Simulation summary

- IrAgCu6 in P4/mmm, neutral Cu vacancy (next to 2 Ag, 8 Cu and 2 Ir), 32-atom cell: DFT-LDA average DOS within approximately ±0.4 eV of the Fermi level 0.608 states/eV per atom